First-principles data

Calculations on a (110) slab of intermetallic TiTaIn2 (space group P4/mmm) (6.2 Å film) with r²SCAN yield a surface energy σ of 1.43 J/m². Calculations on the (100) surface of Y3Pd2 (space group P4/mbm) (11.5 Å film) with r²SCAN yield a surface energy σ of 1.23 J/m². Calculations on the (110) surface of HfAlC2 (space group P4/mmm) (11.3 Å film) with PBEsol yield a surface energy σ of 1.44 J/m². Calculations on a (010) slab of La2RuFeSi4 (lanthanum ruthenium iron silicide) (space group Amm2) (8.4 Å film) with PBEsol yield a surface energy σ of 1.80 J/m². Calculations on the (001) surface of HfPo (space group Fm-3m) (5.9 Å film) with PBEsol yield a surface energy σ of -0.40 J/m². Calculations on the (100) surface of stishovite (SiO2) (space group P42/mnm) (8.4 Å film) with LDA yield a surface energy σ of 1.64 J/m². In experiments on SiO2 (amorphous), the mean surface energy is 0.259 J/m² (296 K, heat of solution). Calculations on a (11-20) slab of intermetallic Ti2Ir3Sn2 (space group R3m) (6.6 Å film) with r²SCAN yield a surface energy σ of 1.51 J/m². With PBEsol, we obtain for a (100) slab of As4Ga4InP (space group Imm2) (8.1 Å film) a surface energy σ of 0.66 J/m². With r²SCAN+rVV10, we obtain for a (11-20) slab of CdGeO6Te (space group P312) (10.1 Å film) a surface energy σ of 1.68 J/m². With r²SCAN, we obtain for a (100) slab of intermetallic HfVGa (space group P4/nmm) (5.5 Å film) a surface energy σ of 2.46 J/m². With LDA, we obtain for a (11-20) slab of AsInSeZn (space group R3m) (8.3 Å film) (remark: doubtful: it includes the strain energy of another functional's geometry) a surface energy σ of 0.58 J/m². With r²SCAN, we obtain for a (11-20) slab of Rb4BeP2 (rubidium beryllium phosphide) (space group R-3m) (14.4 Å film) a surface energy σ of 0.32 J/m².